formula & symmetry & theory & density of states N(E) averaged over approximately E$_F$ ± 0.2 eV [states/eV per atom] \\
\hline
hexagonal La$_2$Ag$_2$SbP & P$\bar{6}$m2 & revTPSS & 0.870 \\